At the r²SCAN on HSE06 geometries level, W on Hf's site next to Y on Hf's site in monoclinic HfO2 (P21/c) (charge 0, spin 1/2, about C1 symmetry, nucleus: Hf with 7 O at 2.04 to 2.33 Å, 3.42 Å from the atom with the most spin) shows an atomic spin population (Voronoi partitioning) of 0.010 electrons.
At the HSE level, the beryllium-fluorine pair (Be_{Si}–F_{C}) in 4H-CSi (4H polytype, charge 0, spin 1/2, on the hexagonal site of Si and the quasi-cubic site of C, about C1 symmetry, nucleus: Si with 3 C at 1.83 to 1.85 Å and 1 F at 1.85 Å, 3.45 Å from the atom with the most spin) (remark: this charge is never the stable one) shows an atomic spin population (Voronoi partitioning) of 0.036 electrons, a s-orbital spin population in the atom's PAW sphere of 0.001 electrons and a net p-electron spin within the atom's projector augmented-wave sphere of 0.015 electrons.